scheelite-type yttrium arsenate, substitutional Hf impurity at the Y site (Hf_Y), sublattice concentration 1/4 by mBJ => net spin moment of the cell 1 μB, largest spin moment on one atom 0.332 μB
MgHgIn4S8 [F-43m], Au substituting for Hg, 1 in 4 by r²SCAN+rVV10 => net spin moment of the cell 0.980 μB, largest spin moment on one atom 0.189 μB
MoWS3Se [P3m1], neutral Se-on-Mo antisite (next to 6 S), 36-atom cell by r²SCAN+rVV10 => net spin moment of the cell 0.080 μB, largest spin moment on one atom 0.035 μB
ordered In₀.₇₅Ga₀.₂₅Se₀.₇₅S₀.₂₅ [P3m1], neutral In-on-Se antisite (In_Se) (site 3 of 3), supercell of 32 atoms by r²SCAN+D3(BJ) => net spin moment of the cell 1 μB, largest spin moment on one atom 0.138 μB
ordered In₀.₂Ga₀.₄Al₀.₄N [Cm], neutral Ga-site vacancy (V_Ga) (site 2 of 2), supercell of 30 atoms by DFT (PBEsol) => net spin moment of the cell 3 μB, largest spin moment on one atom 0.459 μB
InAlS3 [R-3], Cd substituting for In, 12.5% Cd by HSE06+D3(BJ) (remark: doubtful) => net spin moment of the cell 1 μB
ordered AlAs₀.₇₅P₀.₂₅ [P-43m], neutral Al-on-P antisite (Al_P), supercell of 64 atoms by DFT (PBE) => net spin moment of the cell 2 μB, largest spin moment on one atom 0.183 μB
indium antimonide [Cmc2₁], substitutional Ti impurity at the In site (Ti_In), +3.6% equibiaxial strain parallel to (11-20), Ti doping level 12.5% by HSE06 hybrid DFT => net spin moment of the cell 1 μB, largest spin moment on one atom 0.984 μB
ordered MgGe₀.₅Si₀.₅O₃ [R3], substitutional Ga impurity at the Si site (Ga_Si), sublattice concentration 1/4 by DFT (PBE) => net spin moment of the cell 1 μB, largest spin moment on one atom 0.076 μB
ordered In₀.₇₅Ga₀.₂₅N [Pm], neutral Ga-site vacancy (V_Ga), supercell of 32 atoms by DFT (PBE) => net spin moment of the cell 3 μB, largest spin moment on one atom 0.486 μB
LuScSi₂O₇ [C2], substitutional Ca impurity at the Sc site (Ca_Sc), sublattice concentration 1/4 by DFT (PBE) => net spin moment of the cell 1 μB, largest spin moment on one atom 0.107 μB
ScZnAlO₄ [R3m], substitutional Ti impurity at the Sc site (Ti_Sc), sublattice concentration 1/4 by DFT-LDA => net spin moment of the cell 0.968 μB, largest spin moment on one atom 0.715 μB
HfSn4S7Se3 [P1], As substituting for Se (site 1 of 3), 1 in 6 by DFT (PBE) (remark: doubtful) => net spin moment of the cell 0.000 μB, largest spin moment on one atom 0.000 μB
GaAlP2 [P3m1], neutral Ga vacancy, 36-atom cell by r2SCAN meta-GGA (remark: doubtful: the moment doesn't fit the electron count, so bands are partly filled on this k-mesh) => net spin moment of the cell 1.222 μB, largest spin moment on one atom 0.241 μB
ordered Sn₀.₂₅Si₀.₂₅Ge₀.₅ [P3m1], neutral Sn-site vacancy (V_Sn) (site 3 of 3), supercell of 36 atoms by DFT (PBE) (remark: doubtful) => net spin moment of the cell 0.410 μB, largest spin moment on one atom 0.037 μB
In₂AlN₃ [P3m1], substitutional Hg impurity at the Al site (Hg_Al), sublattice concentration 1/4 by r2SCAN meta-GGA => net spin moment of the cell 1 μB, largest spin moment on one atom 0.384 μB
GaAl₆BP₈ [P-42m], neutral P-site vacancy (V_P) (next to 3 Al and 1 Ga), supercell of 32 atoms by DFT-LDA (remark: doubtful) => net spin moment of the cell 0.347 μB, largest spin moment on one atom 0.132 μB
ordered MnS₀.₅Se₀.₅ [R-3m], neutral Se-on-Mn antisite (Se_Mn), supercell of 28 atoms by LAK (remark: doubtful: the moment doesn't fit the electron count, so bands are partly filled on this k-mesh) => net spin moment of the cell 1.179 μB, largest spin moment on one atom 4.268 μB
molybdomenite (lead selenite), substitutional Au impurity at the Pb site (Au_Pb), sublattice concentration 1/6 by rVV10 => net spin moment of the cell 1 μB, largest spin moment on one atom 0.436 μB
Rb₂PtS₂ [Immm], substitutional Au impurity at the Pt site (Au_Pt), dopant: Au, 14.3% by DFT (PBE) => net spin moment of the cell 1 μB, largest spin moment on one atom 0.265 μB
wurtzite BP [P63mc], Fe substituting for B, 1 in 18 by DFT (PBE) => net spin moment of the cell 1 μB, largest spin moment on one atom 0.685 μB
Sr₃Mg₅AlSb₆ [C2/m], dopants on nearby sites by r2SCAN meta-GGA (remark: doubtful) => net spin moment of the cell 0.449 μB, largest spin moment on one atom 0.022 μB
aluminum oxychloride [Pmmn], substitutional F impurity at the O site (F_O), sublattice concentration 1/8 by r²SCAN+D3(BJ) => net spin moment of the cell 1 μB, largest spin moment on one atom 0.124 μB
RuS2 [Pnnm], Co substituting for Ru, 1 in 8 by r²SCAN+rVV10 => net spin moment of the cell 1 μB, largest spin moment on one atom 1.098 μB
GaVC₂ [R3m], neutral C-site vacancy (v_C) (next to 3 Ga and 1 V), supercell of 28 atoms by DFT (PBEsol) (remark: doubtful: the moment doesn't fit the electron count, so bands are partly filled on this k-mesh) => net spin moment of the cell 1.558 μB, largest spin moment on one atom 1.068 μB
ordered In₀.₅Al₁.₅O₃ [R3], neutral Al-site vacancy (V_Al) (site 1 of 3), supercell of 40 atoms by WC => net spin moment of the cell 3 μB, largest spin moment on one atom 0.422 μB
InSc₃O₆ [R3], substitutional Hg impurity at the In site (Hg_In), sublattice concentration 1/4 by r2SCAN meta-GGA => net spin moment of the cell 1 μB, largest spin moment on one atom 0.137 μB
ordered Ga₀.₅Al₀.₅As [P3m1], neutral Al-site vacancy (V_Al) (site 2 of 3), supercell of 48 atoms by DFT (PBE) (remark: doubtful: the moment doesn't fit the electron count, so bands are partly filled on this k-mesh) => net spin moment of the cell 0.807 μB, largest spin moment on one atom 0.132 μB
Ba2HfZrO6 [P4/mmm], N substituting for O (next to 2 Zr), 1 in 18 by DFT (PBEsol) => net spin moment of the cell 1 μB, largest spin moment on one atom 0.483 μB
Mo4S7Te [Pm], Fe substituting for Mo (site 1 of 4), 25% Fe by LAK (remark: doubtful) => net spin moment of the cell 2.049 μB, largest spin moment on one atom 2.580 μB
Li₄PbSe₂I₂ [P4/mmm], substitutional Te impurity at the I site (Te_I) (8-fold site), sublattice concentration 1/8 by DFT (PBE) (remark: doubtful) => net spin moment of the cell 0.930 μB
EuIn₂As₂ [P6₃/mmc], neutral As self-interstitial (Asᵢ), supercell of 30 atoms by DFT (PBEsol) => net spin moment of the cell 40.74 μB, largest spin moment on one atom 6.689 μB